Simulation summary

gaseous AlMe(nPr), name: methyl(propyl)aluminium; binary-encounter-Bethe (BEB) theory on Hartree-Fock orbitals with an ωB97M-V threshold (remark: this method missed its lab check); peak total electron-impact ionization cross section: 14.9 Å²
SiO₂(101) (α-cristobalite, 4.9 single silanols/nm²), reaction O-Si(SiCl3)Cl2* + glycol → O-Si(SiCl3)Cl(OCH2CH2OH)* + HCl (co-reactant's ligand exchange; following O-H* + Si2Cl6 → O-Si(SiCl3)Cl2* + HCl; the grafted Si is bonded to one O of the surface; SiCl3 = trichlorosilyl), 1.63 nm² cell; HSE06-D3(BJ)//r²SCAN+rVV10; calculated gap of the thin slab with its surface states (before the step): 6.80 eV; highest occupied level of the slab (before the step, relative to vacuum): -8.32 eV; lowest unoccupied level of the slab (before the step, relative to vacuum): -1.52 eV; calculated gap of the thin slab with its surface states (at the transition state): 6.29 eV; calculated gap of the thin slab with its surface states (after the step, with any gaseous product gone): 6.65 eV; highest occupied level of the slab (after the step, with any gaseous product gone, relative to vacuum): -7.83 eV
bixbyite-phase In₂O₃(111) after hydroxylation, with 3.4 OH/nm² in bridging positions, surface In atom (bonded to 5 O; 1.5 Å below the adsorbate-free surface's top heavy atom) beside reacted Hf(NEtMe)4 (turned into C12H33HfN4 (with H from the slab, on O)), coverage 0.56 per nm²; HSE06 ΔSCF on r²SCAN+rVV10 geometries (remark: its lab check passed, but had no case like this; other products may be lower; less sure, as electrons probably drifted into a level that the hole pulls down); core-level In 3d5/2 binding-energy shift (relative to the substrate's own line): 0.50 eV
4H-SiC, magnesium-on-silicon substitution paired with a boron-on-carbon substitution (MgSi–BC), on the quasi-cubic site of C and the quasi-cubic site of Si, net spin 1 μB at charge +2 and 2 μB at charge +1; DD-r²SCAN (remark: it has rearranged away from the named sites; one charge is never the lowest (negative U); the same atoms are lower as another defect; such values missed their lab check); emission width at 0 K (electron capture at charge +2): 0.38 eV; emission width at 0 K (hole capture at charge +1): 0.34 eV
the reaction Co(Cp)* → Co(cyclo[CCHCHCHCH])* + H* on Co/Si-terminated CoSi2(110); harmonic transition-state theory on rev-vdW-DF2 (remark: this method missed its lab check on barriers); log10 of the forward rate constant in s⁻¹ (200 °C): 4.3; log10 of the forward rate constant in s⁻¹ (300 °C): 6.0; log10 of the forward rate constant in s⁻¹ (400 °C): 7.2; log10 of the backward rate constant in s⁻¹ (300 °C, per site at unit coverages): 6.6
gallium zinc oxide (amorphous, 1 Ga per 5 Zn), Zn atom (with a share of the trapped electrons; neighbours O at 1.96, 1.97 and 2.04 Å; nearest metal Zn at 2.51 Å; 1.63 Å from the defect) at an O vacancy (charge 0; the missing O was bonded to 1 Ga and 3 Zn; nearest metals Zn at 1.5 Å, Zn at 1.6 Å, Zn at 1.6 Å, Ga at 2.6 Å and Zn at 3.2 Å); LAK on r²SCAN geometries (remark: such values missed their lab check; a learned potential made the glass; the sign means little, as η is near 1); quadrupole coupling C_Q of ⁶⁷Zn: 14.0 MHz; field-gradient asymmetry η: 0.93
unpassivated, adsorbate-free Si(001) surface, 2×1, reaction H2Se(g) → SeH* + H* (dissociative adsorption) at facing atoms of two dimer rows (bare Si and bare Si), 2.36 nm² cell; rev-vdW-DF2//r²SCAN+rVV10 (remark: not checked against measurements; a state with two lone dangling bonds may have a lower, spin-polarized form); reaction energy (from the separated reactants to the product): -2.09 eV
indium zinc oxide (amorphous, 1 In per 1 Zn), In atom (bonded to 4 O; 4.00 Å from the defect) at interstitial H (charge -1; as a hydroxyl; nearest metals In at 2.5 Å, In at 2.5 Å, In at 2.7 Å, Zn at 2.8 Å and In at 2.9 Å); HSE06 on r²SCAN geometries (remark: such values missed their lab check, which had only other elements; a learned potential made the glass; it may ionize in a larger cell; metals trap two of the electrons, and in HSE06 such forms are almost never as stable as charge +1); quadrupole coupling C_Q of ¹¹⁵In: -299 MHz
indium gallium oxide (amorphous, 3 In per 1 Ga), O atom (of a hydroxyl; neighbours In at 2.19 Å (which has 6 O), In at 2.26 Å (7 O), In at 2.26 Å (5 O); H at 0.977 Å; 0.98 Å from the defect) at interstitial H (charge -1; as a hydroxyl; nearest metals In at 2.4 Å, Ga at 2.6 Å, In at 2.6 Å, In at 2.7 Å and In at 2.8 Å); r²SCAN (remark: such values missed their lab check; a learned potential made the glass; it may ionize in a larger cell; metals trap two of the electrons, and in HSE06 such forms are almost never as stable as charge +1); quadrupole coupling C_Q of ¹⁷O: -5.15 MHz; field-gradient asymmetry η: 0.69
reaction Ru(EtCp)(dmpd)* → Ru(EtCp)* + dmpd* on Ru(0001) precovered with 3.8 NH per nm², 1.59 nm² cell, dmpd: 2,4-dimethylpentadienyl; harmonic transition-state theory on rev-vdW-DF2 (remark: this method missed its lab check on clean surfaces' barriers; the barrier may be too high, as the path starts above the reactants' lowest state; the path may rise further; only an estimate, as no saddle converged; may be too fast, as any rise to the separated fragments isn't counted); log10 of the forward rate constant in s⁻¹ (200 °C): -1.8; log10 of the forward rate constant in s⁻¹ (300 °C): 0.7; log10 of the forward rate constant in s⁻¹ (400 °C): 2.5; log10 of the reaction probability per collision from the gas (300 °C, if the layer doesn't block it): -9.3
amorphous In-Ga-Zn-O (In:Ga:Zn = 1:4:1), O atom (bonded to 1 In and 2 Ga; 3.83 Å from the defect) at interstitial H (charge -1; as H on metal; nearest metals Ga at 1.6 Å, Ga at 2.1 Å, In at 3.1 Å, Ga at 3.3 Å and Ga at 3.4 Å); HSE06 on r²SCAN geometries (remark: such values missed their lab check; a learned potential made the glass; usually not the lowest form at this charge; includes a lasting rearrangement of the glass); quadrupole coupling C_Q of ¹⁷O: 6.45 MHz
thermal ALD of Mo on Mo(111) from MoH2Cp2, then O2, then H2, doses: 10 Pa for 2 s then 100 Pa for 10 s then 100 Pa for 10 s, with 5 s purges; a mean-field microkinetic model on optB88-vdW//rev-vdW-DF2 (worse than guessing on published processes) (remark: this model missed its lab check; the precursor already loosens a ligand as it lands; the model has no sink for the precursor's carbon, so any that stays limits growth; saturation is unsure, as dense layers rebuild the surface); lowest temperature of the ALD window (scanned from 50 to 400 °C): 325 °C